crystal, case, method, remark, electric quadrupole coupling constant C_Q of the ²H nucleus [MHz], EFG asymmetry parameter η
amorphous In-Ga-Zn oxide (In:Ga:Zn = 2:1:2), "H atom (neighbours Zn at 1.70 Å (which has 4 O), Zn at 1.83 Å (4 O); nearest O at 2.54 and 2.61 Å) at interstitial H (charge -1; as H on metal; nearest metals Zn at 1.7 Å, Zn at 1.8 Å, In at 3.0 Å, Ga at 3.0 Å and In at 3.2 Å)", HSE06 on r²SCAN geometries, "such values missed their lab check, which had only other elements; a learned potential made the glass; usually not the lowest form at this charge", 0.060, 0.08